{"compound": "VNi2Te3 in bilayer form", "method": "r2SCAN+rVV10", "normal stiffness Kn [GPa/nm]": 54.2, "shear stiffness Ks [GPa/nm]": 15.9, "van der Waals gap (nucleus to nucleus) [Å]": 3.16}
{"compound": "Ga0.875In0.125N/Ga0.75In0.25N heterojunction (substrate: Ga0.875In0.125N(0001))", "method": "HSE06 + spin-orbit coupling", "Ec(In0.25Ga0.75N) - Ec(In0.125Ga0.875N) [eV]": -0.286, "calculated Eg(In0.125Ga0.875N) [eV]": 2.69, "calculated Eg(In0.25Ga0.75N) [eV]": 2.29}
{"compound": "Fm-3m Na2O(111) on Pnma SrGd2O4(100), fit 2", "method": "r2SCAN+rVV10 with HSE06 band edges", "remark": "4f levels left out", "Ev(Na2O) - Ev(SrGd2O4) [eV]": -0.280, "Ec(Na2O) - Ec(SrGd2O4) [eV]": -1.78}
{"compound": "tantalum cobalt boride (Ta3CoB5)", "space_group": "Amm2", "system": "(111) slab", "method": "r2SCAN", "surface energy [J/m2]": 2.7}